DFT results

## La4Ti26N39 (P-1)
r²SCAN results
total magnetic moment per atom: 0.00 μB per atom

## ordered OsGe₀.₅Si₀.₅ (P2₁, monoclinic)
r²SCAN results
total magnetic moment per atom: 0.00 μB per atom

## Ba8 O9 (I4/mmm, tetragonal)
HSE results
calculated direct band gap: 3.54 eV

## Sb1 Si2 Te1 Zr2 (P4/nmm, tetragonal)
r²SCAN results
incompressibility: 55 GPa

## Be1 H6 K2 Si1 (P3m1, trigonal)
r²SCAN results
E_form: -0.22 eV/atom

## Cd8 Mg27 Sn1 Te36(100) surface (Pm, monoclinic)
r²SCAN results
surface formation energy: 0.31 J/m²

## Bi3 Mn2 S7 Sb1 Se1 (P2₁/m, monoclinic)
HSE results
calculated direct band gap: 1.73 eV

## Sc3Cu5 (P4/mmm)
GGA-PBEsol results
calculated band gap Eg: 0.00 eV

## Ba2 Bi2 O5 (P2₁/m, monoclinic)
r²SCAN+U results
D_calc: 6.62 g cm⁻³
energy relative to the most stable decomposition products: -24 meV/atom

## Al3 La1(0001) surface (P6₃/mmc, hexagonal)
r²SCAN results
work function: 2.71 eV

## Al1 Ca1 Ga1 Si1 (P3̄m1, trigonal)
GGA-PBEsol results
average vacancy-set energy: 1.80 eV

## Ca5 Ge3 O11 (C2/m, monoclinic), sodium on the calcium site
r²SCAN, against HSE06's band edges results
energy separation between the deepest defect level and the nearest band edge: 1.49 eV
EA − EV: 1.49 eV

## C5 Ta6(131) surface (C2/m, monoclinic)
r²SCAN results
surface formation energy: 1.95 J/m²

## Be1 Mg15 O16(100) surface (F4̄3m, cubic)
r²SCAN results
remark: perhaps lowered by a distortion
surface formation energy: 0.36 J/m²

## Cu2 Ga9 Ir4 (R3, rhombohedral), helium interstitial defect
r²SCAN results
remark: in a cell of 15 atoms
single-atom helium binding energy in the host: -1.02 eV
relaxation volume of one He interstitial: 3.6 Å^3

## As2 Ca2 Cd1 S1 Zn1 (R3m, rhombohedral)
r²SCAN+rVV10 results
incompressibility: 61 GPa